{"compound": "monoclinic HfO2", "system": "Pd substituting for Hf (Pd_Hf), M_tot = 0 μ_B at q = 0, M_tot = 1 μ_B at q = -1", "method": "r2SCAN", "remark": "such values missed their lab check", "full width at half maximum of the emission band at 0 K for electron capture at charge 0 [eV]": 0.56}
{"compound": "diamond cubic Si", "space_group": "Fd-3m", "system": "S on Si's site next to interstitial N, net spin 0 μB at charge +1 and 1 μB at charge 0", "method": "DD-r2SCAN", "remark": "depends on the cell's size; such values missed their lab check", "full width at half maximum of the emission band at 0 K for electron capture at charge +1 [eV]": 0.06, "emission bandwidth at 0 K for hole capture by a center of charge 0 [eV]": 0.08}
{"compound": "wurtzite GaN", "system": "N on the Ga site (N_Ga), spin magnetic moments of 0 and 1 μB in charge states +2 and +1, respectively, metastable in charge state +1", "method": "DD-r2SCAN", "remark": "a lower electronic state was found; such values missed their lab check", "full width at half maximum of the emission band at 0 K for electron capture at charge +2 [eV]": 0.41}
{"compound": "4H-SiC", "space_group": "P63mc", "system": "vacancy of C next to a vacancy of Si, on the quasi-cubic site of C and the quasi-cubic site of Si, net spin 1 μB at charge -1 and 0 μB at charge -2, in a metastable form at charge -2", "method": "DD-r2SCAN", "remark": "such values missed their lab check", "full width at half maximum of the emission band at 0 K for electron capture at charge -1 [eV]": 0.40, "emission bandwidth at 0 K for hole capture by a center of charge -2 [eV]": 0.38}